| Compound | Symmetry | Case | Functional | Remark | Workfunction [eV] | measured |
|---|---|---|---|---|---|---|
| Ca2Pd2Ga | C2/c | (010) surface, 11.3 Å film | r2SCAN+D3(BJ) | - | 3.27 | - |
| (110)-oriented Ni4Si surface | I4/m | 15.3 Å film | PBEsol | - | 4.61 | - |
| (100)-oriented Au2Pd8Te surface | C2/m | 20.6 Å film | r2SCAN+SOC | - | 5.09 | - |
| (010)-oriented Au5Hf surface | C2/m | 7.9 Å film | PBEsol | - | 4.72 | - |
| (110)-oriented Al2Co3Cu surface | P4mm | 3.9 Å film | r2SCAN | - | 4.50 | - |
| TiVSn | I4/mmm | (001) surface, 7.1 Å film | HSE12s | - | 4.32 | - |
| (11-20)-oriented AgCuSr surface | P-6m2 | 11.2 Å film | PBEsol | - | 3.20 | - |
| (11-20)-oriented AgInSn surface | R3m | 6.7 Å film | HSE12s | doubtful | 4.09 | - |
| (11-20)-oriented AsC2Hf4In surface | P-6m2 | 8.3 Å film | PBEsol | - | 3.65 | - |
| (001)-oriented Ge2NbSc2Ta surface | P-4m2 | 22.1 Å film | HSE06 | - | 2.53 | - |
| (110)-oriented RhW surface | P4/mmm | 5.8 Å film | LDA | - | 4.97 | - |
| (11-20)-oriented AgAu2Ca4Pd surface | R-3m | 12.6 Å film | HSE06 | - | 2.85 | - |
| (100)-oriented BLaNPt surface | P4/nmm | 5.7 Å film | PBEsol | - | 3.18 | - |
| (110)-oriented Pd2SnY surface | Fm-3m | 9.5 Å film | r2SCAN+SOC | - | 3.40 | - |
| (10-11)-oriented AlB2-type B2Hf surface | - | 19.2 Å film | vdW-DF-cx | - | 4.44 | B2Hf (P6/mmm): work function = 3.6 eV (298 K) |
| Au2Zr | - | slab model of the (110) surface, about 10 Å thick, with Pd for the outermost Au | r2SCAN | - | 4.15 | - |